Simulation summary

amorphous oxide of Ga and Zn in the atomic ratio 1:5, Zn atom (bonded to 4 O; 3.63 Å from the defect) at an O vacancy holding one H (charge +1; as H on metal; the missing O was bonded to 1 Ga and 2 Zn; nearest metals Zn at 1.7 Å, Zn at 1.8 Å, Ga at 2.9 Å, Zn at 3.0 Å and Zn at 3.5 Å)
functional: LAK on r²SCAN geometries
remark: such values missed their lab check; a learned potential made the glass
zinc-67 quadrupolar coupling C_Q: -25.2 MHz